First-principles data

When Cd4SSe2Te (I-42m) is calculated with r²SCAN (remark: without LO-TO splitting), the top zone-centre optical mode is 262 cm-1.